formula & space group & case & functional & result \\
\hline
BaRh$_2$Sn & R-3m & - & AM05 & lowest optical phonon at the zone centre (negative if imaginary) 57.40 cm⁻¹ \\
MgAg$_2$SiTe$_4$ & I-42m & - & PET-OMat-S+D3(BJ) (machine-learned potential) & lowest optical phonon at the zone centre (negative if imaginary) 27.65 cm⁻¹; mean lattice thermal conductivity at 300 K 0.604 W/(m K); lattice thermal conductivity across the c axis at 300 K 0.686 W/(m K); lattice thermal conductivity along the c axis at 300 K 0.441 W/(m K); mean lattice thermal conductivity at 300 K with a single isotope of each element 0.611 W/(m K) \\
RbNaCdS$_2$ & I-4m2 & - & SevenNet-0+D3(BJ) (machine-learned potential) & lowest optical phonon at the zone centre (negative if imaginary) 43.78 cm⁻¹ \\
dicopper tin trisulfide & Imm2 & at a pressure of 12 GPa & hybrid DFT (HSE06) & lowest optical phonon at the zone centre (negative if imaginary) 46.06 cm⁻¹ \\
BaPBiO$_6$ & P312 & - & PET-MAD-S 1.6+D3(BJ) (machine-learned potential) & lowest optical phonon at the zone centre (negative if imaginary) 96.17 cm⁻¹ \\
In5Al2P4As3 & R3m & +0.8% biaxial strain in the (0001) plane & PET-OMAD-S+D3(BJ) (machine-learned potential) & lowest optical phonon at the zone centre (negative if imaginary) 27.57 cm⁻¹ \\
ordered ZnSe$_{0.25}$S$_{0.5}$Te$_{0.25}$ & Cm & +3.6% strain applied along the [100] axis & hybrid DFT (HSE06) & lowest optical phonon at the zone centre (negative if imaginary) 55.02 cm⁻¹ \\
LiHfPtAl & F-43m & - & PET-OMAD-S (machine-learned potential) & lowest optical phonon at the zone centre (negative if imaginary) 146.6 cm⁻¹; mean lattice thermal conductivity at 300 K 11.32 W/(m K); mean lattice thermal conductivity at 300 K with a single isotope of each element 11.47 W/(m K) \\
ZrGeO4 & I41md & on the lattice of ZrPbO4 & DFT (PBEsol) & lowest optical phonon at the zone centre (negative if imaginary) -226.5 cm⁻¹ \\
Ag2CdGeS4 & I-42m & - & PET-MAD-S 1.6+D3(BJ) (machine-learned potential) & lowest optical phonon at the zone centre (negative if imaginary) 30.41 cm⁻¹ \\
Li$_5$Ni & P-62m & at the lattice parameters of Li$_5$Pd & HISS+SOC & lowest optical phonon at the zone centre (negative if imaginary) 96.35 cm⁻¹ \\
ordered CsNaS$_{0.5}$Te$_{0.5}$ & P4mm & - & PET-OMat-S (machine-learned potential) & lowest optical phonon at the zone centre (negative if imaginary) 42.50 cm⁻¹; mean lattice thermal conductivity at 300 K 0.492 W/(m K); lattice thermal conductivity across the c axis at 300 K 0.568 W/(m K); lattice thermal conductivity along the c axis at 300 K 0.342 W/(m K); mean lattice thermal conductivity at 300 K with a single isotope of each element 0.493 W/(m K) \\
W$_2$TiMoTe$_8$ & P-6m2 & +1.5% strain applied along the [11-20] axis & r2SCAN+rVV10 & lowest optical phonon at the zone centre (negative if imaginary) 13.80 cm⁻¹ \\
rock-salt TaC & Fm-3m & -1% biaxial strain in the (110) plane & DFT (r2SCAN) & lowest optical phonon at the zone centre (negative if imaginary) 541.4 cm⁻¹ \\
ScInSe$_2$O$_6$F$_2$ & Pm & - & DFT (r2SCAN) & lowest optical phonon at the zone centre (negative if imaginary) 59.99 cm⁻¹; mean electronic relative permittivity 3.157; long-wavelength refractive index (mean over directions) 1.777 \\
TlInCd$_2$F$_4$Cl$_2$ & I4mm & at a pressure of 2 GPa & DFT (r2SCAN) & lowest optical phonon at the zone centre (negative if imaginary) 40.71 cm⁻¹; mean electronic relative permittivity 3.543; long-wavelength refractive index (mean over directions) 1.882 \\
ordered Cd$_{0.5}$Mg$_{0.5}$S$_{0.5}$Te$_{0.5}$ & Pmm2 & (100) plane strained biaxially by -2.25% & DFT (r2SCAN) & lowest optical phonon at the zone centre (negative if imaginary) 53.91 cm⁻¹; mean electronic relative permittivity 5.472; long-wavelength refractive index (mean over directions) 2.339 \\
ordered Mg$_{0.75}$Hg$_{0.25}$Se$_{0.5}$Te$_{0.5}$ & R3m & - & DFT (r2SCAN) & lowest optical phonon at the zone centre (negative if imaginary) 21.72 cm⁻¹ \\
VCu & Cmmm & - & DFT (PBEsol) & lowest optical phonon at the zone centre (negative if imaginary) -80.92 cm⁻¹ \\
ZnAl2SnO6 & P-3m1 & +1.6% biaxial strain in the (0001) plane & rev-vdW-DF2 & lowest optical phonon at the zone centre (negative if imaginary) 59.42 cm⁻¹ \\
ordered HgSe$_{0.75}$Te$_{0.25}$ & R3m & (11-20) plane strained biaxially by +2.4% & PET-MAD-S 1.6 (machine-learned potential) & lowest optical phonon at the zone centre (negative if imaginary) 18.42 cm⁻¹ \\
Ba$_2$Cd$_2$O$_2$SeTe & P3m1 & - & r2SCAN+D3(BJ) & lowest optical phonon at the zone centre (negative if imaginary) 40.80 cm⁻¹; mean electronic relative permittivity 5.228; long-wavelength refractive index (mean over directions) 2.286 \\
CaAg$_2$SiS$_3$Se & P1 & - & hybrid DFT (HSE06) & lowest optical phonon at the zone centre (negative if imaginary) 36.25 cm⁻¹ \\
ordered NaScSe$_{0.5}$Te$_{1.5}$ & C2 & at the lattice parameters of Na$_2$Ga$_2$SeTe$_3$ & DFT (r2SCAN) & lowest optical phonon at the zone centre (negative if imaginary) 34.82 cm⁻¹; mean electronic relative permittivity 5.348; long-wavelength refractive index (mean over directions) 2.312 \\